Calculated properties

CH2CC(a) → CH2(a) + C2(a) on the molybdenum (111) surface was studied in rev-vdW-DF2 (remark: not checked against measurements), where its reaction energy E_rxn, non-interacting separate adsorbates equals -0.05 eV.